Simulation summary

Compound, Space group, Case, Theory, Remark, Result, measured
PdNi₂Si₆, "Fmmm, No. 69", -, DFT (PBEsol), -, volume 14 Å³/atom, -
Mg₇CdZn₂S₆Se₄, "P1, No. 1", -, HSE06@PBE, -, computed band gap 3.1 eV, -
Pt₂CuAl, "P4/mmm, No. 123", "V_Pt⁰ center, supercell size: 32 atoms", DFT (r2SCAN), -, density of states within about 0.4 eV of the Fermi level 0.234 states/eV per atom, -
HfO₂, "P4₂/nmc, No. 137", "Y_Hf center, 1-in-8 doping, with +0.75% equibiaxial strain parallel to (001)", DFT (PBE), doubtful, substitution energy 2.3 eV, -
Ti, P6/mmm, "(0001) surface, 9.3 Å film", DFT (PBEsol), -, mean distance to the nearest neighbour 2.615 Å; distance between the film's outermost nuclei 8.084 Å; shortest distance between two atoms 2.607 Å, -
W₂Mo₂STe₇, "Pm, No. 6", "free-standing 2D crystal, 1-layer", PET-OMat-S (machine-learned potential), doubtful: it includes the strain energy of another functional's geometry, formation energy -0.2 eV/atom, -
ordered Hf₀.₅Ti₀.₅N, "Pmmn, No. 59", -, DFT (r2SCAN), -, formation energy -2.0 eV/atom, -
3R-MoSSe, "R3m, No. 160", "free-standing 2D crystal, number of layers: 4", PBE+D3(BJ), doubtful, ionization potential 5.7 eV, -
CdCl₂, "R-3m, No. 166", "free-standing 2D crystal, number of layers: 3", PBE+D3(BJ), -, cleavage energy 0.2 J/m2, -
Ta2O5, C2/m, "(001) surface, 10.3 Å film", DFT (PBEsol), -, surface energy 1.0 J/m2, -
SnPbGe2, R3m, "(11-20) surface, 8.9 Å film", DFT (PBE), -, work function 4.2 eV, -
SnCSi₆, "Pm, No. 6", -, DFT (LDA), -, volume 18 Å³/atom, -
(110)-oriented RhCuAl₂ surface, "P4/mmm, No. 123", t_film = 8.4 Å, rVV10, -, work function 4.8 eV, -
K₂PdCl₄, "P4/mmm, No. 123", "V_Cl⁰ center, supercell size: 28 atoms", DFT (r2SCAN), -, mean outward shift of the defect site's first shell of neighbours 0.106 Å; largest shift of a host atom 0.234 Å, -
(110)-oriented LaVN₂F₂ surface, "Imma, No. 74", t_film = 10.7 Å, DFT (PBEsol), -, electron affinity 4.0 eV, -
(100)-oriented ordered AlSe₀.₅S₀.₅ surface, "Pmn2₁, No. 31", t_film = 5.6 Å, DFT (r2SCAN), -, computed band gap 0.9 eV, -
(001)-oriented rocksalt ZnO surface, -, t_film = 8.5 Å, DFT (PBE), doubtful: it includes the strain energy of another functional's geometry, surface energy 0.5 J/m2, -
(100)-oriented ordered W₀.₈Mo₀.₂ surface, "C2/m, No. 12", t_film = 19.3 Å, DFT (LDA), -, density of states within about 0.2 eV of the Fermi level 0.636 states/eV per atom, -
Mo₅Ge₃, "I4/mcm, No. 140", -, DFT (PBE), -, lattice constant a 9.887 Å; lattice constant c 4.991 Å, "a = 9.837, c = 4.973 Å (W5Si3 type)"
MgCd₂SeTe₂, "P3m1, No. 156", -, DFT (r2SCAN), -, lattice constant a 4.517 Å; lattice constant c 11.00 Å, -
ScTaB₄, "Pmmm, No. 47", "Sc_Ta⁰ center, supercell size: 24 atoms", optB88-vdW, -, density of states within about 0.4 eV of the Fermi level 0.151 states/eV per atom, -
C, -, "Li_C center in a sheet, 3.12% Li doping", DFT (r2SCAN), doubtful, ionization potential 3.5 eV, -
Hf₂ZrSe₆, "P-31m, No. 162", "free-standing 2D crystal, number of layers: 3", DFT (LDA), -, electron affinity 5.4 eV, -
ZnCdSn₂O₆, "R3, No. 146", -, hybrid DFT (HSE06), -, computed band gap 3.0 eV, -